{"formula": "amorphous Ru37Ta37N26 with one Ru atom replaced by Ga", "case": "mean over sites", "xc": "r2SCAN", "remark": "not checked against measurements; a learned potential made the glass; some hops end in hardly any well; some hops differ from the host atom's; only 1 site gave a value; sites were chosen for an easy hop of the host's atom", "Q − Q_self for the vacancy hop, with Ru as the self-diffusing atom (barrier difference less binding) [eV]": -0.73}